K4CePa3N8 in R-3m | r2SCAN meta-GGA | net magnetization 0.1 μB/atom
Mn3Co3Ga2 in Pmmm | r2SCAN+SOC | MCA constant 0.13 MJ/m³ | magneto-crystalline anisotropy energy E_MCA 0.014 meV per magnetic atom | anisotropy field 0.19 T | κ (magnetic hardness) 0.23 | theoretical (BH)_max 238 kJ/m³ | spin part of the magnetisation 1.75 T
Y3ScIr4 in P4/mmm | r2SCAN meta-GGA | rigidity modulus 53.7 GPa | elastic modulus 144 GPa | transverse contraction ratio 0.34 | mass density 11.8 g cm⁻³ | K 147 GPa | universal anisotropy 0.29
YIr2GaSi in P4/nmm | r2SCAN meta-GGA | product of resistivity and electron mean free path along the least favourable axis 16.6 ×10⁻¹⁶ Ω m²